Relaxed structures from a DFT study of these cases:
- the reaction Sn(THF)* + THF(g) → Sn(THF)2* at a top Sn atom (originally bonded to 6 F) on SnF4(001)
- the reaction Sn(THF)2* + 4 F* → Sn vacancy + SnF4(THF)2(g) at a top Sn atom (originally bonded to 6 F) on SnF4(001)
- the reaction Sn* + 4 F* → Sn vacancy + SnF4(g) at a top Sn atom (originally bonded to 6 F) on SnF4(001)
- the reaction Sn* + 4 F* + 2 THF(g) → Sn vacancy + SnF4(THF)2(g) at a top Sn atom (originally bonded to 6 F) on SnF4(001)
- the etch reaction SnF4(s) + 2 THF(g) → SnF4(THF)2(g) of bulk SnF4 (I4/mmm)
- a top Sn atom (originally bonded to 6 F) carrying 1 THF on SnF4(001)
- a top Sn atom (originally bonded to 6 F) carrying 2 THF on SnF4(001)

They can include metastable forms and reference structures, such as a clean host or a free molecule. Learned potentials proposed many of the starting structures, and made any amorphous part.

A slab (C8F120H16O2Sn30), relaxed in r2SCAN+rVV10 with the first 40 atoms held:
176
Lattice="12.8433 0 0 0.0001 12.8432 0 0 0 30" pbc="T T F"
F 6.421 -0.001 6
F 2.568 1.284 6
F 11.558 2.568 6
F 7.705 3.852 6
F 3.853 5.136 6
F 0 6.421 6
F 8.99 7.705 6
F 5.137 8.99 6
F 1.284 10.274 6
F 10.274 11.558 6
Sn 6.421 -0.001 7.871
F 4.495 0.642 7.851
F 10.916 0.641 7.852
Sn 2.568 1.284 7.872
F 0.641 1.926 7.852
F 7.064 1.926 7.851
Sn 11.558 2.568 7.872
F 3.21 3.21 7.852
F 9.632 3.211 7.852
Sn 7.705 3.852 7.872
F 5.779 4.495 7.852
F 12.201 4.494 7.852
Sn 3.852 5.137 7.872
F 1.926 5.779 7.852
F 8.348 5.779 7.852
Sn -0.001 6.421 7.871
F 4.495 7.063 7.851
F 10.916 7.063 7.852
Sn 8.99 7.705 7.872
F 0.642 8.347 7.852
F 7.063 8.348 7.852
Sn 5.137 8.989 7.872
F 3.21 9.632 7.852
F 9.633 9.632 7.852
Sn 1.284 10.274 7.872
F 5.779 10.916 7.852
F 12.201 10.916 7.852
Sn 10.274 11.558 7.872
F 1.927 12.2 7.852
F 8.348 12.2 7.852
F 2.42 1.336 9.734
F 9.046 1.241 9.814
F 11.575 2.575 9.763
F 7.734 3.857 9.757
F 3.865 5.149 9.759
F 0 6.439 9.762
F 9.001 7.687 9.762
F 5.139 8.963 9.757
F 7.723 10.221 9.836
F 1.277 10.273 9.759
F 10.271 11.544 9.763
F 6.48 12.822 9.759
F 12.834 0.01 9.875
F 1.318 3.908 9.893
F 10.311 5.136 9.853
F 6.426 6.356 9.857
F 2.587 7.755 9.869
F 11.562 8.991 9.865
F 5.116 2.39 9.959
F 3.945 11.724 9.953
Sn 9.01 1.24 11.7
F 7.194 2.101 11.708
Sn 10.323 5.107 11.739
Sn 6.404 6.268 11.743
Sn 7.671 10.189 11.723
F 5.726 10.662 11.74
Sn 0.071 0.018 11.76
F 10.953 0.629 11.788
F 3.534 0.978 11.767
F 0.74 1.954 11.82
F 9.728 3.166 11.755
Sn 1.394 3.918 11.779
F 5.777 4.36 11.795
F 12.265 4.51 11.791
F 8.371 5.704 11.78
F 1.938 5.892 11.808
F 4.519 7.059 11.785
F 10.936 7.056 11.783
Sn 2.635 7.845 11.755
F 7.097 8.228 11.773
F 0.663 8.402 11.796
Sn 11.568 9.003 11.751
F 9.619 9.592 11.775
F 3.254 9.757 11.785
F 12.152 10.946 11.799
Sn 3.991 11.811 11.845
F 1.879 12.008 11.808
F 8.314 12.155 11.759
Sn 5.125 2.28 11.851
F 3.332 3.43 11.853
F 5.643 0.244 12.263
F 8.985 1.251 13.601
F 10.293 5.108 13.643
F 6.423 6.349 13.649
F 7.669 10.257 13.63
F 0.028 0.038 13.667
F 5.175 2.509 13.746
F 11.622 2.583 13.721
F 7.684 3.737 13.685
F 1.324 3.89 13.685
F 8.972 7.677 13.734
F 2.596 7.797 13.661
F 5.116 9.028 13.685
F 11.546 8.981 13.655
F 10.179 11.505 13.711
F 3.855 11.597 13.737
F 3.859 5.212 13.78
F 12.839 6.421 13.761
F 1.23 10.344 13.759
F 2.682 1.263 13.979
Sn 7.639 3.681 15.548
Sn 5.104 9.119 15.547
F 8.191 12.424 15.529
F 10.891 0.611 15.59
Sn 11.562 2.528 15.591
F 9.585 3.091 15.641
Sn 3.865 5.221 15.648
F 8.301 5.658 15.629
Sn 12.804 6.422 15.633
Sn 8.902 7.626 15.605
F 6.996 8.367 15.64
Sn 1.161 10.326 15.624
F 5.725 11.123 15.607
Sn 10.076 11.567 15.579
F 5.766 4.451 15.708
F 12.169 4.476 15.728
F 1.918 5.809 15.746
F 10.863 7.055 15.703
F 4.482 7.171 15.727
F 0.6 8.368 15.693
F 9.511 9.613 15.734
F 3.145 9.699 15.695
F 12.068 10.929 15.689
Sn 2.632 1.329 15.834
F 6.922 1.726 15.798
F 0.674 1.944 15.791
F 3.267 3.259 15.794
F 1.907 12.259 15.875
F 4.628 0.619 16.197
Sn 6.469 12.66 16.73
F 7.702 3.753 17.441
F 5.157 9.195 17.436
H 3.532 11.13 17.383
F 11.446 2.488 17.478
F 3.936 5.219 17.534
F 12.802 6.436 17.515
F 8.846 7.59 17.485
F 1.187 10.29 17.513
F 10.184 11.698 17.458
F 7.547 11.336 17.614
F 2.554 1.517 17.711
H 8.91 1.902 18.221
O 6.987 1.083 18.327
H 5.646 2.688 18.282
C 3.716 11.61 18.333
O 5.153 11.969 18.374
H 3.165 12.541 18.413
H 8.803 0.208 18.805
C 8.368 1.203 18.857
C 6.062 2.006 19.021
H 3.633 9.663 19.248
H 6.209 10.409 19.267
H 5.276 1.379 19.443
C 3.491 10.706 19.526
C 5.758 11.35 19.571
H 7.265 3.657 19.69
H 2.483 10.83 19.916
H 6.526 12.032 19.927
C 6.931 2.691 20.062
C 8.126 1.746 20.245
C 4.582 11.157 20.495
H 9.007 2.265 20.62
H 7.884 0.934 20.934
H 6.38 2.842 20.989
H 4.308 12.097 20.983
H 4.802 10.417 21.263

A slab (C8F120H16O2Sn30), relaxed in r2SCAN+rVV10 with the first 40 atoms held:
176
Lattice="12.8433 0 0 0.0001 12.8432 0 0 0 30" pbc="T T F"
F 6.421 -0.001 6
F 2.568 1.284 6
F 11.558 2.568 6
F 7.705 3.852 6
F 3.853 5.136 6
F 0 6.421 6
F 8.99 7.705 6
F 5.137 8.99 6
F 1.284 10.274 6
F 10.274 11.558 6
Sn 6.421 -0.001 7.871
F 4.495 0.642 7.851
F 10.916 0.641 7.852
Sn 2.568 1.284 7.872
F 0.641 1.926 7.852
F 7.064 1.926 7.851
Sn 11.558 2.568 7.872
F 3.21 3.21 7.852
F 9.632 3.211 7.852
Sn 7.705 3.852 7.872
F 5.779 4.495 7.852
F 12.201 4.494 7.852
Sn 3.852 5.137 7.872
F 1.926 5.779 7.852
F 8.348 5.779 7.852
Sn -0.001 6.421 7.871
F 4.495 7.063 7.851
F 10.916 7.063 7.852
Sn 8.99 7.705 7.872
F 0.642 8.347 7.852
F 7.063 8.348 7.852
Sn 5.137 8.989 7.872
F 3.21 9.632 7.852
F 9.633 9.632 7.852
Sn 1.284 10.274 7.872
F 5.779 10.916 7.852
F 12.201 10.916 7.852
Sn 10.274 11.558 7.872
F 1.927 12.2 7.852
F 8.348 12.2 7.852
F 2.421 1.336 9.734
F 9.049 1.242 9.816
F 11.575 2.575 9.763
F 7.734 3.858 9.757
F 3.865 5.15 9.759
F -0.001 6.439 9.762
F 9.002 7.686 9.763
F 5.138 8.962 9.757
F 7.724 10.218 9.837
F 1.276 10.273 9.759
F 10.271 11.544 9.763
F 6.48 12.82 9.759
F 12.833 0.009 9.881
F 1.316 3.907 9.891
F 10.31 5.133 9.85
F 6.428 6.358 9.852
F 2.586 7.756 9.867
F 11.561 8.993 9.867
F 5.113 2.386 9.954
F 3.94 11.726 9.954
Sn 9.007 1.238 11.702
F 7.192 2.098 11.701
Sn 10.323 5.106 11.736
Sn 6.403 6.267 11.737
Sn 7.669 10.188 11.724
F 5.725 10.663 11.732
Sn 0.07 0.018 11.767
F 10.951 0.627 11.796
F 3.53 0.977 11.771
F 0.74 1.952 11.82
Sn 5.123 2.278 11.846
F 9.731 3.163 11.761
F 3.33 3.428 11.843
Sn 1.394 3.917 11.776
F 5.775 4.359 11.784
F 12.265 4.508 11.79
F 8.373 5.707 11.779
F 1.937 5.89 11.803
F 4.518 7.058 11.781
F 10.938 7.055 11.782
Sn 2.634 7.844 11.752
F 7.095 8.227 11.773
F 0.663 8.404 11.796
Sn 11.566 9.003 11.753
F 9.619 9.596 11.779
F 3.251 9.757 11.787
F 12.148 10.947 11.804
Sn 3.989 11.81 11.847
F 1.877 12.006 11.816
F 8.315 12.154 11.756
F 5.642 0.244 12.257
F 8.972 1.243 13.604
F 10.299 5.107 13.64
F 6.417 6.346 13.643
F 7.659 10.265 13.63
F 0.025 0.034 13.674
F 5.169 2.51 13.741
F 11.644 2.566 13.723
F 7.683 3.743 13.656
F 1.326 3.89 13.684
F 8.98 7.694 13.715
F 2.599 7.792 13.658
F 5.118 9.041 13.676
F 11.547 8.983 13.657
F 10.168 11.509 13.728
F 3.86 11.601 13.74
F 3.858 5.188 13.771
F 0.005 6.423 13.754
F 1.221 10.341 13.767
F 2.655 1.274 13.976
Sn 7.656 3.688 15.52
Sn 5.106 9.107 15.538
F 10.888 0.61 15.603
Sn 11.57 2.524 15.593
F 9.601 3.098 15.599
Sn 3.871 5.21 15.639
F 8.303 5.668 15.582
Sn 12.81 6.418 15.627
Sn 8.909 7.627 15.586
F 7.003 8.37 15.622
Sn 1.164 10.321 15.632
Sn 10.075 11.568 15.597
F 8.168 12.402 15.579
F 5.773 4.437 15.707
F 12.182 4.47 15.717
F 1.925 5.807 15.744
F 10.87 7.053 15.687
F 4.492 7.153 15.692
F 0.599 8.365 15.7
F 9.514 9.613 15.742
F 3.144 9.684 15.689
F 12.066 10.93 15.714
F 5.71 11.115 15.664
Sn 2.637 1.319 15.831
F 6.945 1.747 15.786
F 0.678 1.933 15.828
F 3.26 3.253 15.81
F 1.922 12.246 15.872
F 4.644 0.629 16.132
Sn 6.446 12.684 16.756
F 7.767 3.798 17.409
F 5.147 9.132 17.426
H 3.635 11.071 17.387
F 11.429 2.502 17.478
F 3.951 5.22 17.524
F 12.798 6.421 17.508
F 8.85 7.572 17.465
F 1.199 10.287 17.52
F 10.144 11.705 17.476
F 2.61 1.456 17.714
F 7.47 11.369 17.71
H 5.717 2.864 18.102
O 6.928 1.167 18.312
H 8.864 1.96 18.259
C 3.716 11.535 18.359
O 5.069 12.128 18.427
H 3.006 12.35 18.451
H 8.711 0.285 18.882
C 8.286 1.287 18.89
C 6.007 2.175 18.891
H 5.139 1.62 19.241
H 3.285 9.568 19.161
C 3.627 10.538 19.513
H 5.63 9.702 19.588
H 7.195 3.796 19.655
H 6.69 11.859 19.689
C 5.61 11.829 19.758
C 6.824 2.833 19.995
C 5.045 10.472 20.087
C 7.992 1.869 20.252
H 2.918 10.901 20.258
H 5.241 12.607 20.434
H 8.865 2.381 20.655
H 7.703 1.076 20.945
H 6.218 2.985 20.888
H 5.054 10.288 21.161

A slab (C8F120H16O2Sn30), relaxed in r2SCAN+rVV10 with the first 40 atoms held:
176
Lattice="12.8433 0 0 0.0001 12.8432 0 0 0 30" pbc="T T F"
F 6.421 -0.001 6
F 2.568 1.284 6
F 11.558 2.568 6
F 7.705 3.852 6
F 3.853 5.136 6
F 0 6.421 6
F 8.99 7.705 6
F 5.137 8.99 6
F 1.284 10.274 6
F 10.274 11.558 6
Sn 6.421 -0.001 7.871
F 4.495 0.642 7.851
F 10.916 0.641 7.852
Sn 2.568 1.284 7.872
F 0.641 1.926 7.852
F 7.064 1.926 7.851
Sn 11.558 2.568 7.872
F 3.21 3.21 7.852
F 9.632 3.211 7.852
Sn 7.705 3.852 7.872
F 5.779 4.495 7.852
F 12.201 4.494 7.852
Sn 3.852 5.137 7.872
F 1.926 5.779 7.852
F 8.348 5.779 7.852
Sn -0.001 6.421 7.871
F 4.495 7.063 7.851
F 10.916 7.063 7.852
Sn 8.99 7.705 7.872
F 0.642 8.347 7.852
F 7.063 8.348 7.852
Sn 5.137 8.989 7.872
F 3.21 9.632 7.852
F 9.633 9.632 7.852
Sn 1.284 10.274 7.872
F 5.779 10.916 7.852
F 12.201 10.916 7.852
Sn 10.274 11.558 7.872
F 1.927 12.2 7.852
F 8.348 12.2 7.852
F 2.421 1.336 9.734
F 9.048 1.242 9.818
F 11.575 2.575 9.763
F 7.734 3.858 9.757
F 3.865 5.15 9.759
F -0.001 6.439 9.762
F 9.002 7.687 9.763
F 5.138 8.962 9.757
F 7.724 10.218 9.838
F 1.276 10.273 9.759
F 10.271 11.544 9.763
F 6.48 12.82 9.759
F 12.833 0.01 9.883
F 1.315 3.907 9.891
F 10.31 5.133 9.851
F 6.428 6.358 9.852
F 2.586 7.757 9.867
F 11.561 8.993 9.868
F 5.114 2.387 9.953
F 3.94 11.725 9.955
Sn 9.008 1.238 11.705
F 7.192 2.099 11.702
Sn 10.323 5.106 11.737
Sn 6.403 6.267 11.737
Sn 7.669 10.188 11.725
F 5.725 10.662 11.733
Sn 0.07 0.018 11.768
F 10.951 0.628 11.798
F 3.532 0.977 11.77
F 0.739 1.953 11.821
Sn 5.124 2.278 11.845
F 9.731 3.164 11.763
F 3.33 3.428 11.843
Sn 1.394 3.918 11.777
F 5.774 4.36 11.784
F 12.265 4.509 11.791
F 8.373 5.708 11.779
F 1.937 5.891 11.803
F 4.519 7.061 11.782
F 10.937 7.056 11.783
Sn 2.634 7.845 11.752
F 7.096 8.227 11.773
F 0.663 8.405 11.797
Sn 11.567 9.003 11.754
F 9.619 9.597 11.779
F 3.252 9.758 11.789
F 12.147 10.947 11.804
Sn 3.991 11.81 11.847
F 1.878 12.007 11.817
F 8.315 12.153 11.757
F 5.644 0.244 12.257
F 8.971 1.241 13.607
F 10.298 5.109 13.641
F 6.418 6.347 13.643
F 7.66 10.263 13.63
F 0.024 0.034 13.675
F 5.167 2.51 13.74
F 11.645 2.57 13.726
F 7.681 3.744 13.655
F 1.326 3.894 13.684
F 8.981 7.695 13.718
F 2.599 7.793 13.658
F 5.119 9.045 13.682
F 11.548 8.984 13.657
F 10.167 11.509 13.733
F 3.862 11.603 13.741
F 3.859 5.195 13.769
F 0.003 6.424 13.757
F 1.22 10.344 13.765
F 2.643 1.276 13.97
Sn 7.655 3.692 15.519
Sn 5.106 9.112 15.544
F 10.886 0.615 15.601
Sn 11.567 2.529 15.597
F 9.599 3.102 15.599
Sn 3.87 5.214 15.637
F 8.302 5.671 15.585
Sn 12.809 6.421 15.629
Sn 8.909 7.631 15.589
F 7.003 8.372 15.626
Sn 1.161 10.325 15.63
Sn 10.071 11.573 15.601
F 8.159 12.388 15.585
F 5.771 4.438 15.703
F 12.18 4.475 15.721
F 1.926 5.812 15.744
F 10.869 7.056 15.691
F 4.493 7.157 15.698
F 0.598 8.369 15.697
F 9.511 9.616 15.747
F 3.142 9.684 15.684
F 12.063 10.932 15.717
F 5.718 11.117 15.682
Sn 2.632 1.324 15.826
F 6.949 1.743 15.775
F 0.676 1.94 15.833
F 3.257 3.257 15.799
F 1.914 12.252 15.87
F 4.636 0.635 16.113
Sn 6.434 12.706 16.76
F 7.757 3.796 17.409
F 5.149 9.136 17.431
H 3.644 11.038 17.363
F 11.426 2.506 17.48
F 3.953 5.213 17.523
F 12.803 6.429 17.51
F 8.85 7.573 17.468
F 1.2 10.286 17.518
F 10.138 11.715 17.479
F 2.619 1.465 17.709
F 7.465 11.436 17.761
H 5.617 2.898 18.007
O 6.84 1.224 18.308
C 3.69 11.522 18.326
H 8.78 2.003 18.377
O 5.029 12.141 18.413
H 2.961 12.323 18.385
C 5.875 2.227 18.823
H 8.573 0.343 19.023
C 8.155 1.347 18.981
H 4.998 1.665 19.136
H 3.251 9.572 19.167
C 3.591 10.549 19.499
H 7.012 3.871 19.613
H 5.611 9.746 19.601
H 6.623 11.933 19.719
C 5.543 11.874 19.759
C 6.622 2.915 19.955
C 5.004 10.507 20.09
H 2.876 10.928 20.231
C 7.772 1.96 20.307
H 5.133 12.649 20.417
H 8.618 2.483 20.751
H 5.961 3.088 20.803
H 7.439 1.185 21.001
H 5.002 10.327 21.165

A slab (C8F120H16O2Sn30), relaxed in r2SCAN+rVV10 with the first 40 atoms held:
176
Lattice="12.8433 0 0 0.0001 12.8432 0 0 0 30" pbc="T T F"
F 6.421 -0.001 6
F 2.568 1.284 6
F 11.558 2.568 6
F 7.705 3.852 6
F 3.853 5.136 6
F 0 6.421 6
F 8.99 7.705 6
F 5.137 8.99 6
F 1.284 10.274 6
F 10.274 11.558 6
Sn 6.421 -0.001 7.871
F 4.495 0.642 7.851
F 10.916 0.641 7.852
Sn 2.568 1.284 7.872
F 0.641 1.926 7.852
F 7.064 1.926 7.851
Sn 11.558 2.568 7.872
F 3.21 3.21 7.852
F 9.632 3.211 7.852
Sn 7.705 3.852 7.872
F 5.779 4.495 7.852
F 12.201 4.494 7.852
Sn 3.852 5.137 7.872
F 1.926 5.779 7.852
F 8.348 5.779 7.852
Sn -0.001 6.421 7.871
F 4.495 7.063 7.851
F 10.916 7.063 7.852
Sn 8.99 7.705 7.872
F 0.642 8.347 7.852
F 7.063 8.348 7.852
Sn 5.137 8.989 7.872
F 3.21 9.632 7.852
F 9.633 9.632 7.852
Sn 1.284 10.274 7.872
F 5.779 10.916 7.852
F 12.201 10.916 7.852
Sn 10.274 11.558 7.872
F 1.927 12.2 7.852
F 8.348 12.2 7.852
F 0.012 0 9.829
F 2.573 1.281 9.761
F 8.983 1.279 9.816
F 5.133 2.54 9.818
F 11.565 2.563 9.762
F 1.285 3.843 9.818
F 7.709 3.846 9.762
F 3.848 5.127 9.761
F 10.28 5.14 9.802
F 0 6.42 9.761
F 6.427 6.432 9.779
F 2.556 7.703 9.802
F 8.994 7.713 9.761
F 5.133 8.996 9.762
F 11.567 8.994 9.815
F 1.28 10.282 9.762
F 7.694 10.289 9.815
F 3.857 11.578 9.85
F 10.268 11.563 9.761
F 6.42 12.841 9.76
F 5.787 4.499 11.643
Sn 12.842 0.002 11.719
F 10.913 0.63 11.694
Sn 8.992 1.286 11.705
F 0.677 1.915 11.74
F 7.056 1.885 11.728
Sn 5.141 2.569 11.707
F 3.2 3.173 11.716
F 9.662 3.206 11.687
Sn 1.287 3.853 11.708
F 12.203 4.494 11.698
Sn 10.278 5.139 11.692
F 1.921 5.782 11.698
F 8.358 5.797 11.68
Sn 6.421 6.42 11.67
F 4.484 7.035 11.672
F 10.925 7.065 11.699
Sn 2.568 7.707 11.692
F 7.064 8.344 11.677
F 0.637 8.352 11.715
Sn 11.556 8.993 11.706
F 3.18 9.637 11.676
F 9.638 9.655 11.685
Sn 7.704 10.274 11.704
F 12.177 10.926 11.716
Sn 3.851 11.559 11.74
F 1.933 12.234 11.749
F 8.308 12.214 11.742
F 4.524 0.632 11.777
F 5.79 10.952 11.751
F 5.089 8.915 13.529
F 9.035 1.298 13.59
F 5.183 2.686 13.583
F 1.28 3.87 13.595
F 7.778 3.855 13.557
F 3.829 5.102 13.639
F 10.3 5.151 13.581
F 6.429 6.398 13.558
F 2.554 7.714 13.582
F 9.011 7.742 13.633
F 11.52 9.007 13.597
F 7.723 10.227 13.588
F 3.806 11.455 13.622
F 12.79 12.842 13.607
F 11.645 2.548 13.678
F 0.005 6.435 13.681
F 1.191 10.326 13.667
F 10.112 11.596 13.745
F 2.837 1.183 13.886
F 6.148 0.084 14.189
Sn 7.791 3.782 15.444
Sn 5.072 8.987 15.417
F 5.836 4.441 15.525
Sn 3.881 5.081 15.526
F 8.379 5.753 15.496
F 4.492 7.027 15.492
Sn 8.957 7.692 15.517
F 3.139 9.65 15.515
F 5.961 10.75 15.46
F 10.868 0.66 15.635
F 7.386 1.854 15.579
Sn 11.711 2.538 15.564
F 9.773 3.272 15.564
F 12.296 4.495 15.624
F 1.981 5.877 15.642
Sn 0.024 6.449 15.567
F 10.906 7.084 15.604
F 6.995 8.234 15.552
F 0.594 8.401 15.587
Sn 1.207 10.353 15.554
F 12.067 10.904 15.638
Sn 10.132 11.614 15.626
F 0.766 1.876 15.653
F 2.942 3.307 15.676
F 9.51 9.669 15.677
F 1.688 12.301 15.665
Sn 2.835 1.206 15.773
F 8.18 12.25 15.949
F 4.849 1.724 15.968
Sn 6.153 0.041 16.09
F 4.151 12.376 16.234
F 7.792 3.927 17.337
F 4.973 8.908 17.311
F 11.596 2.535 17.445
F 4.025 5.108 17.408
F 12.831 6.468 17.445
F 8.906 7.693 17.403
F 1.282 10.285 17.435
F 10.237 11.618 17.515
F 2.595 1.306 17.646
H 7.102 9.634 17.687
H 8.605 1.468 17.813
O 6.215 11.519 17.839
O 6.536 1.202 17.889
H 5.724 3.126 18.042
H 8.224 10.996 17.977
C 7.265 10.56 18.232
H 4.196 11.223 18.277
C 7.857 1.168 18.545
H 4.636 1.787 18.504
C 5.649 2.176 18.567
H 8.028 0.137 18.85
C 5.105 11.482 18.812
H 5.022 12.486 19.228
H 8.149 3.097 19.448
H 5.082 9.479 19.59
C 7.739 2.127 19.718
C 7.041 10.389 19.715
C 5.518 10.444 19.842
C 6.23 2.231 19.958
H 7.462 9.448 20.067
H 7.512 11.206 20.27
H 5.951 3.156 20.461
H 5.87 1.39 20.557
H 8.274 1.747 20.588
H 5.189 10.73 20.84

A slab (C8F120H16O2Sn30), relaxed in r2SCAN+rVV10 with the first 40 atoms held:
176
Lattice="12.8433 0 0 0.0001 12.8432 0 0 0 30" pbc="T T F"
F 6.421 -0.001 6
F 2.568 1.284 6
F 11.558 2.568 6
F 7.705 3.852 6
F 3.853 5.136 6
F 0 6.421 6
F 8.99 7.705 6
F 5.137 8.99 6
F 1.284 10.274 6
F 10.274 11.558 6
Sn 6.421 -0.001 7.871
F 4.495 0.642 7.851
F 10.916 0.641 7.852
Sn 2.568 1.284 7.872
F 0.641 1.926 7.852
F 7.064 1.926 7.851
Sn 11.558 2.568 7.872
F 3.21 3.21 7.852
F 9.632 3.211 7.852
Sn 7.705 3.852 7.872
F 5.779 4.495 7.852
F 12.201 4.494 7.852
Sn 3.852 5.137 7.872
F 1.926 5.779 7.852
F 8.348 5.779 7.852
Sn -0.001 6.421 7.871
F 4.495 7.063 7.851
F 10.916 7.063 7.852
Sn 8.99 7.705 7.872
F 0.642 8.347 7.852
F 7.063 8.348 7.852
Sn 5.137 8.989 7.872
F 3.21 9.632 7.852
F 9.633 9.632 7.852
Sn 1.284 10.274 7.872
F 5.779 10.916 7.852
F 12.201 10.916 7.852
Sn 10.274 11.558 7.872
F 1.927 12.2 7.852
F 8.348 12.2 7.852
F 2.572 1.279 9.761
F 8.967 1.283 9.82
F 5.138 2.548 9.837
F 11.563 2.566 9.761
F 1.283 3.843 9.828
F 7.706 3.851 9.763
F 3.847 5.125 9.761
F 10.286 5.139 9.797
F 0 6.426 9.761
F 6.419 6.418 9.783
F 2.555 7.7 9.801
F 8.995 7.712 9.761
F 5.132 8.99 9.762
F 11.566 8.998 9.819
F 1.281 10.279 9.761
F 7.715 10.284 9.826
F 3.846 11.567 9.816
F 10.276 11.564 9.761
F 0.012 12.841 9.813
F 6.417 12.842 9.76
Sn 12.841 0.002 11.702
F 10.91 0.637 11.67
Sn 8.992 1.286 11.71
F 0.666 1.92 11.729
F 7.053 1.883 11.744
Sn 5.135 2.559 11.727
F 3.193 3.151 11.73
F 9.66 3.211 11.686
Sn 1.285 3.85 11.719
F 5.766 4.492 11.683
F 12.205 4.507 11.714
Sn 10.278 5.142 11.687
F 1.914 5.777 11.692
F 8.359 5.809 11.667
Sn 6.42 6.416 11.672
F 4.485 7.027 11.674
F 10.929 7.067 11.694
Sn 2.565 7.698 11.691
F 7.066 8.342 11.683
F 0.649 8.38 11.733
Sn 11.557 8.995 11.709
F 3.171 9.63 11.685
F 9.642 9.671 11.705
Sn 7.703 10.275 11.717
F 5.791 10.937 11.694
F 12.208 10.919 11.728
Sn 3.85 11.548 11.704
F 1.929 12.222 11.732
F 4.499 0.63 11.764
F 8.326 12.211 11.755
F 7.736 3.9 13.504
F 5.097 8.911 13.545
F 12.74 0.044 13.583
F 9.051 1.323 13.595
F 5.145 2.57 13.613
F 1.294 3.868 13.607
F 3.801 5.027 13.639
F 10.269 5.171 13.577
F 6.433 6.403 13.562
F 2.57 7.668 13.577
F 9.026 7.787 13.624
F 11.534 9.012 13.596
F 7.69 10.247 13.605
F 3.905 11.466 13.579
F 11.649 2.617 13.697
F 0.008 6.491 13.702
F 10.188 11.615 13.773
F 1.312 10.542 13.854
F 2.565 1.034 13.95
F 6.435 12.787 14.091
Sn 7.751 3.87 15.39
Sn 5.033 8.911 15.432
F 7.206 1.945 15.46
F 9.684 3.271 15.502
F 5.798 4.437 15.513
Sn 3.81 4.979 15.526
F 8.366 5.823 15.47
F 4.507 6.925 15.501
Sn 8.968 7.772 15.509
F 7.01 8.335 15.503
F 5.653 10.842 15.546
F 10.97 0.714 15.637
Sn 11.644 2.677 15.582
F 12.158 4.649 15.636
F 1.926 5.757 15.64
Sn 0.044 6.59 15.587
F 10.913 7.197 15.632
F 0.678 8.492 15.62
F 3.092 9.353 15.6
Sn 10.351 11.622 15.648
F 3.229 3.044 15.689
F 9.489 9.748 15.701
Sn 1.359 10.544 15.743
F 12.089 10.645 15.698
Sn 2.457 1.009 15.833
F 0.756 2.247 15.763
F 4.632 0.829 16.05
F 3.008 11.833 15.963
F 8.391 12.321 15.963
F 0.805 12.58 15.968
Sn 6.431 12.835 15.989
F 7.79 3.967 17.284
F 5.092 8.818 17.329
F 3.941 5.023 17.409
F 8.863 7.735 17.393
F 11.449 2.657 17.457
H 5.521 3.016 17.512
F 0.025 6.549 17.466
F 10.375 11.67 17.541
H 7.165 9.646 17.629
F 1.341 10.3 17.61
F 2.535 1.222 17.709
O 6.609 1.243 17.779
O 6.433 11.606 17.784
H 4.382 11.203 17.926
H 8.374 10.912 18.02
H 8.534 1.959 18.142
C 7.369 10.544 18.204
C 5.645 2.256 18.276
H 4.701 1.739 18.432
H 8.239 0.254 18.587
C 7.828 1.261 18.593
C 5.189 11.526 18.582
H 5 12.536 18.94
H 6.758 3.745 19.359
H 5.017 9.581 19.483
C 6.277 2.789 19.554
C 7.023 10.382 19.664
C 5.497 10.533 19.695
C 7.323 1.735 19.935
H 7.353 9.412 20.035
H 5.524 2.926 20.329
H 7.51 11.162 20.253
H 6.863 0.904 20.478
H 8.127 2.144 20.545
H 5.14 10.9 20.656
